Simulation summary

* Li4H(NH2)3 (P1): hybrid DFT (HSE06) computed energy gap 5.4 eV
* triclinic W<sub>3</sub>O<sub>4</sub>F<sub>10</sub> (#1): r2SCAN+D4 formation energy from the elements -2.7 eV/atom
* trigonal BaAlSiH (#156): G0W0 from r2SCAN computed difference between the direct and fundamental G0W0 band gaps without excitonic effects 0.39 eV
* rhombohedral CuHf<sub>4</sub>N<sub>3</sub> (#166): DFT (r2SCAN) formation energy from the elements -1.4 eV/atom
* orthorhombic KMn<sub>4</sub>AsTe<sub>3</sub> (#38): r2SCAN+rVV10 maximum on-site magnetic moment 4.03 Bohr magnetons, magnetization 0.00 T, energy of the lowest non-ferromagnetic order relative to the ferromagnetic state -391 meV per magnetic atom
* orthorhombic Cs<sub>2</sub>SrSn<sub>4</sub> (#63): DFT (r2SCAN) volume per atom 49 Å^3/atom
* monoclinic KLaGeSe<sub>4</sub> (#4): DFT (r2SCAN) volume per atom 31 Å^3/atom
* rhombohedral Li<sub>4</sub>Mn<sub>3</sub>O<sub>8</sub> (#166): r2SCAN+U modulus of elasticity in shear 61 GPa, E 155 GPa
* tetragonal RbMnP (#129): DFT-PBE maximum on-site magnetic moment 2.89 Bohr magnetons, magnetization 0.00 T, Fermi-level spin polarization magnitude 0.0 %, energy of the lowest non-ferromagnetic order relative to the ferromagnetic state -97 meV per magnetic atom
* rhombohedral CsCd<sub>4</sub>As<sub>3</sub> (#166): DFT (r2SCAN) magnetic moment per atom 0.0 μB/atom
* cubic TiReOsSi (#216): DFT-PBE volume per atom 14 Å^3/atom
* LiNi2H3 (C2/c): a learned potential, quasi-harmonic to first order, on a structure that the potential relaxed and DFT didn't MLIP-predicted CLTE at T = 300 K, averaged over the three axes 30.2 ppm/°C, MLIP-predicted mode-averaged Gruneisen parameter at T = 300 K 2.50, (∂P/∂T)_V at 300 K from a machine-learned interatomic potential 9.53 MPa/K
* tetragonal Sr<sub>2</sub>ScTaO<sub>6</sub> (#87): hybrid DFT (HSE06) computed energy gap 5.0 eV
* rhombohedral Rb<sub>3</sub>Cr<sub>4</sub>F<sub>12</sub> (#148): r2SCAN+U maximum on-site magnetic moment 3.12 Bohr magnetons, magnetization 0.62 T
* Ca2Si (Fm-3m): diffusion Monte Carlo on cohesion (with LDA's fixed nodes, against r2SCAN) DMC correction to the cohesive energy -0.20 eV/atom
* monoclinic Al<sub>3</sub>CrO<sub>6</sub> (#12): r2SCAN+U ρ<sub>calc</sub> 3.99 g/cm³, energy above the lowest-energy combination of other phases 117 meV per atom